First-principles data

Within r²SCAN+rVV10, a onefold-coordinated O atom bonded to a single Si near the interface of amorphous SiO2 on monolayer MoS2 (2.4 Å into the amorphous SiO2 from interface 2, total charge 0, reaction: O-H → bare O + H on a nearby anion) (remark: one path at one site in one model; only H's modes are counted; not checked against measurements) is found to have a ΔE_ZPE‡ (forward, H) of -0.098 eV, a ZPE correction to the forward barrier (D) of -0.069 eV, a zero-point contribution to the barrier of the back reaction with hydrogen of -0.114 eV, a zero-point energy correction to the reverse barrier for deuterium of -0.080 eV, a zero-point energy correction to the reaction energy, with hydrogen of 0.016 eV and a zero-point energy contribution to ΔE of reaction, with deuterium of 0.011 eV.

an As dangling bond (backed by two Ga and one Al) near the interface of Al2O3 on As-terminated GaAs(001) (1.0 Å into the GaAs from interface 2, the lower As-terminated (001) face of GaAs against Al2O3, total charge 0, reaction: As-H + HF → As-F + H2) was studied in r²SCAN (remark: one path at one site in one model; an end point may not be fully relaxed; more than one step, with one saddle converged; the path dips below its end; a lower spin state wasn't relaxed; only H's modes are counted, with one too many at the saddle; not checked against measurements), where its ΔE_ZPE‡ (forward, H) equals -0.057 eV, its ZPE correction to the forward barrier (D) equals -0.040 eV, its zero-point contribution to the barrier of the back reaction with hydrogen equals 0.005 eV, its zero-point energy correction to the reverse barrier for deuterium equals 0.004 eV, its zero-point energy correction to the reaction energy, with hydrogen equals -0.062 eV and its zero-point energy contribution to ΔE of reaction, with deuterium equals -0.044 eV.

a Si3≡Si• dangling bond near the SiO2/Si(001) interface, model 3 (0.8 Å into the Si from interface 2, total charge 0, reaction: Si• + NH3 → Si-NH2 + H) was studied in r²SCAN (remark: one path at one site in one model; the bonds that change differ from those named; the released atom ends up bonded, not free; the products have a lower arrangement; only H's modes are counted; not checked against measurements), where its ΔE_ZPE‡ (forward, H) equals -0.244 eV, its ZPE correction to the forward barrier (D) equals -0.173 eV, its zero-point contribution to the barrier of the back reaction with hydrogen equals -0.084 eV, its zero-point energy correction to the reverse barrier for deuterium equals -0.059 eV, its zero-point energy correction to the reaction energy, with hydrogen equals -0.160 eV and its zero-point energy contribution to ΔE of reaction, with deuterium equals -0.113 eV.